Calculated properties

With SevenNet-0 (machine-learned potential), we obtain for Cu3Sn (space group P63/mmc) a heat of formation of 0.0 eV atom⁻¹. As measured, Cu3Sn (ε) has a formation enthalpy of -31 kJ/mol (298 K). With AM05, we obtain for Mn2FeGa (space group P4/mmm) (remark: doubtful: it includes the strain energy of another functional's geometry) a heat of formation of -0.1 eV atom⁻¹. With PET-OMat-S (machine-learned potential), we obtain for Zr2Co2Ni (space group Immm) a heat of formation of -0.3 eV atom⁻¹. With DFT-PBEsol, we obtain for AgIn3SbAsSe2 (space group Pmm2) (m/n superlattice, m = 1, n = 1) a heat of formation of -0.2 eV atom⁻¹. Calculations on ordered Fe2Rb0.5K0.5Se2 (space group P4/mmm) (m/n superlattice, m = 1, n = 1) with DFT-PBEsol yield a heat of formation of -0.5 eV atom⁻¹. With PET-MAD-S 1.6 (machine-learned potential), we obtain for CdZr3 (space group I4/mmm) a heat of formation of -0.1 eV atom⁻¹. Calculations on Li2YAg (space group F-43m) with DFT (LDA) (remark: doubtful: it includes the strain energy of another functional's geometry) yield a heat of formation of 0.0 eV atom⁻¹. With OFR2, we obtain for Hf2Zr4Pt3Rh3 (space group Pmmm) (m/n superlattice, m = 1, n = 1) (remark: doubtful: it includes the strain energy of another functional's geometry) a heat of formation of -1.0 eV atom⁻¹.